[HSE06 ΔSCF on r²SCAN+rVV10 geometries] hydroxylated monoclinic HfO2(-111), with 2.3 terminal OH, 2.3 bridging OH and 2.3 H2O per nm², surface Hf atom (bonded to 6 O, and to 2 F of the adsorbate; 1.6 Å below the adsorbate-free surface's top heavy atom) beside reacted F2 (split into 2 × F (on Hf)), coverage 0.76 per nm² (remark: its lab check passed, but had no case like this; its calibration, in a metal, may not carry over; other products may be lower; less sure for a transition metal in a compound): Hf 4f7/2 binding energy (referenced to the vacuum level of the adsorbate-free surface, calibrated to one measured line) = 21.14 eV
[HSE06 ΔSCF on r²SCAN+rVV10 geometries] Si(100)-(2×1):Cl with Cl–Si–Si–Cl dimers, Hf atom (in C13H17HfO; bonded to O and 10 C, and to Cl of the surface) of reacted Hf(MeCp)2Me(OMe) (split into C13H17ClHfO (with Cl from the slab, with no bond to the surface) and CH3 (on Si)), surface coverage 0.42 nm⁻² (remark: its lab check passed, but had no case like this; its calibration, in a metal, may not carry over; other products may be lower; less sure for a transition metal in a compound): Hf 4f7/2 binding energy (referenced to the vacuum level of the adsorbate-free surface, calibrated to one measured line) = 20.89 eV
[r²SCAN ΔSCF on r²SCAN+rVV10 geometries] α-Al2O3 (0001) (hydroxylated, bridging OH: 15.3 nm⁻²), Hf atom (in a molecule with no bond to the surface; bonded to 4 N) of intact adsorbed Hf(NEt2)4, surface coverage 0.73 nm⁻² (remark: its lab check passed, but had no case like this; its calibration, in a metal, may not carry over; less sure for a transition metal in a compound): Hf 4f7/2 binding energy (referenced to the vacuum level of the adsorbate-free surface, calibrated to one measured line) = 19.58 eV